First-principles data

| Crystal | Symmetry | Functional | Electron-phonon resistivity at 300 K [μΩ·cm] |
|---|---|---|---|
| Hf6Ta3Sn4C6 | P-3m1 | DFT (PBEsol) | 24.2 |
| HfTaC2 | R-3m | DFT (r2SCAN) | 16.4 |